Calculated properties

At the MEAM (force field) level, D024 TiNi3(0001) (6.2 Å film) shows a γ_surf of 2.10 J/m2. According to PET-OMat-S (machine-learned potential), AgSnBi(100) (I4mm) (5.0 Å film) has a γ_surf of 0.40 J/m2.